{"formula": "cubic Y-Mg-Al compound YMgAl4", "sg": "F-43m", "xc": "WC", "V/N [Å³/atom]": 19}
{"formula": "tetragonal Ga4AlN4As", "sg": "I-4m2", "case": "pressure: 10 GPa", "xc": "LDA", "V/N [Å³/atom]": 12}
{"formula": "orthorhombic MgSiPAs", "sg": "I212121", "xc": "HSE", "V/N [Å³/atom]": 22}
{"formula": "rhombohedral BeCdHg3S5 (beryllium cadmium mercury sulfide)", "sg": "R3m", "xc": "SevenNet-l3i5+D3(BJ) (machine-learned potential)", "V/N [Å³/atom]": 23}
{"formula": "Si5C2Ge3", "sg": "R3m", "case": "at 8 GPa", "xc": "optPBE-vdW", "V/N [Å³/atom]": 16}
{"formula": "KMg4SbBi2", "sg": "P4/mmm", "case": "+1.6% uniaxial strain along [001]", "xc": "HSE", "V/N [Å³/atom]": 32}
{"formula": "rhombohedral Mo-Au compound MoAu3", "sg": "R-3m", "xc": "r²SCAN", "V/N [Å³/atom]": 17}
{"formula": "MgYScAu2", "sg": "I-4m2", "xc": "HSE", "V/N [Å³/atom]": 22}
{"formula": "Ca2IrNiO6", "sg": "I4/m", "xc": "SevenNet-0 (machine-learned potential)", "V/N [Å³/atom]": 12}
{"formula": "tetragonal Ti-Pd-Ni-Al compound Ti2PdNi3Al2", "sg": "P-4m2", "xc": "PET-OMat-S (machine-learned potential)", "V/N [Å³/atom]": 13}
{"formula": "wolframite-type nickel(II) molybdate", "xc": "HSE12s", "remark": "not the ground state", "V/N [Å³/atom]": 10}
{"formula": "orthorhombic Ti3Ir2ZnGa2Al", "sg": "Amm2", "xc": "SOGGA11", "V/N [Å³/atom]": 16}